Heusler LiAg2In, uniaxial strain ∥ [111]: +2%
functional: RPBE
calculated VBM–CBM gap: 0.00 eV

Ti3Hf2C2N3 (I4/mmm), ε_biax = +2.4% in the (001) plane, all other strains zero
functional: DFT-LDA
calculated VBM–CBM gap: 0.00 eV

Sr2ZrSnO6 (Amm2)
functional: PBEsol0
calculated VBM–CBM gap: 5.01 eV

Sn2HfGeAs4 (Cm)
functional: GGA-PBE
calculated VBM–CBM gap: 0.25 eV

Ga2AlBN4 (Cm)
functional: GGA-PBEsol
calculated VBM–CBM gap: 2.78 eV

HfVP2 (Imm2)
functional: SCAN
calculated VBM–CBM gap: 0.00 eV

fluorite-type nickel disilicide
functional: PBEsol+SOC
calculated VBM–CBM gap: 0.00 eV

CdHgI4 (C2/m)
functional: PBEsol0
calculated VBM–CBM gap: 2.41 eV

TiN (titanium nitride)
functional: HSE
calculated VBM–CBM gap: 0.00 eV
experiment: band gap 0 eV (rock-salt (B1), a metal, no gap)

SrPbSn2O6 (P4/mmm)
functional: HSE06@PBE
calculated VBM–CBM gap: 2.77 eV

YLuSi2O7 (C2), external pressure of 4.5 GPa
functional: HSE
calculated VBM–CBM gap: 6.70 eV

Sr2Bi2Te5 (P-3m1)
functional: HSE
calculated VBM–CBM gap: 0.00 eV

Pt5SSe5Te4 (P3m1)
functional: GGA-PBE
calculated VBM–CBM gap: 0.00 eV

tetragonal NaTaO3 (P4/mbm)
functional: HSE06@PBE
calculated VBM–CBM gap: 4.13 eV
experiment: NaTaO3 (phase not stated): band gap 4.0 eV (powder, NiO-loaded photocatalyst)

double perovskite Ba2ScNbO6 (Fm-3m), (001)-plane biaxial strain: +0.8%
functional: HSE
calculated VBM–CBM gap: 4.18 eV

YSc4N5 (C2/m), (001)-plane biaxial strain: +2%
functional: PBE0
calculated VBM–CBM gap: 1.59 eV